First-principles data

Pd₃AuSn₂Sb₆ (R-3, rhombohedral)
functional: HSEsol
density of states within about 0.4 eV of the Fermi level: 0.359 states/eV per atom

VHf2NbC4 (C2/m), (010) surface, 6.3 Å film
functional: PBEsol
surface energy: 3.40 J/m²

MgAgCl₃ (R-3, rhombohedral), V_Ag (q = 0), 40-atom host supercell, chemical potentials taken from the elemental phases
functional: TM
remark: doubtful: it includes the strain energy of another functional's geometry
formation energy: 0.78 eV

Cs₂MoOCl₅ (I4mm, tetragonal), (100) slab, slab thickness = 10.7 Å
functional: PBEsol
magnetic moment: 0.11 μB per atom

AgIn₂ (Fm-3m, cubic), In_Ag (q = 0), 24-atom simulation cell
functional: r2SCAN
remark: doubtful
density of states within about 0.4 eV of the Fermi level: 0.370 states/eV per atom

CoPt₈ (I4/mmm, tetragonal), (110) slab, slab thickness = 5.8 Å
functional: PBEsol
density of states within about 0.2 eV of the Fermi level: 1.534 states/eV per atom
spin polarisation near the Fermi level: -14.81 %
largest spin moment on one atom: 2.088 μB

RhNiCu₂ (C2/m, monoclinic)
functional: HSE06
calculated band gap: 0.00 eV

ZrSSe (Pmn21), sheet, 2 layers
functional: PET-OMat-S+D3(BJ) (machine-learned potential)
cleavage energy: 0.41 J/m²

HfPt₈ (I4/mmm, tetragonal), Oᵢ (q = 0), Pt-rich limit, 27-atom supercell
functional: r2SCAN
remark: doubtful
formation energy: 1.68 eV

Sc₅Si₂Te₂ (Cmce, orthorhombic), (110) slab, slab thickness = 12.9 Å
functional: PBEsol
surface energy: 1.42 J/m²

Ti₂Pt₂In, (100) thin film, ~7 Å thick, indexed on the ordered crystal's axes, outermost Pt replaced by Au
functional: r2SCAN
work function: 4.39 eV

InAlCl₆, 2D slab
functional: r2SCAN+D3(BJ)-ATM
ionization energy: 8.37 eV